Within RPA on RPBE's orbitals, for r2SCAN's lowest face, MoSi (#129) is found to have a surface formation energy calculated within the random-phase approximation (RPA) of 2.46 J/m².
Cd31MoO16Te16 (C2) was studied in DFT-r2SCAN (remark: the magnetic order is undecided), where its total magnetic moment per atom equals 0.0 μB/atom.
Within DFT-HSE06, NaAg15Ga16Se24S8 (#1) is found to have a V/N of 24 A^3/atom.
K3GdBr3Cl3 (#4) was studied in r2SCAN+rVV10 (remark: the magnetic order is undecided), where its total magnetic moment per atom equals 0.7 μB/atom.